Calculated properties

Calculations on Te at the Se position (TeSe) in a sheet of InGaSSe (1-in-9 replacement) with PBE (remark: doubtful) yield an ionization energy of 5.90 eV.

With PBE, we obtain for a (11-20)-oriented surface of Si2CGe [#156] (t_film = 3.5 Å) an ionization energy of 4.54 eV.

Calculations on an isolated sheet of PtTe2 with r²SCAN yield an ionization energy of 4.92 eV.

Calculations on Al substituting for Cd in a sheet of CdI2 (under +2.25% of biaxial strain in its plane, 14.3% Al) with PBE yield an ionization energy of 4.40 eV.